Calculated properties

| Compound | Symmetry | Case | Method | Result |
|---|---|---|---|---|
| tin sulfide SnS2 | C2/m | Te replacing S (Te_S), 1 in every 24 substituted | r2SCAN+D3(BJ) | lattice parameter a 10.74 Å; unit cell dimension b 6.466 Å; c-axis lattice parameter 6.321 Å; ⟨d⟩ from the doped site to its 2 NNs 2.732 Å; ΔV/V (per-atom volumes) 2.331 % |
| NbSe2 | P-6m2 | Si substituting for Se (site 4 of 4), 1 in 24 | rVV10 | lattice parameter a 3.530 Å; c-axis lattice parameter 25.46 Å; ⟨d⟩ from the doped site to its 3 NNs 2.543 Å; ΔV/V (per-atom volumes) 1.195 % |
| ilmenite-type MgTiO3 | - | Ir replacing Ti (Ir_Ti), 1 in every 8 substituted | r²SCAN | lattice parameter a 5.059 Å; c-axis lattice parameter 13.91 Å; ⟨d⟩ from the doped site to its 6 NNs 2.028 Å; ΔV/V (per-atom volumes) 0.533 % |
| scandium zirconium sulfide Sc2ZrS3 | P63/mmc | Mo replacing Zr (Mo_Zr), 1 in every 6 substituted | r²SCAN | lattice parameter a 3.656 Å; c-axis lattice parameter 18.74 Å; ⟨d⟩ from the doped site to its 6 NNs 2.523 Å; ΔV/V (per-atom volumes) 1.295 % |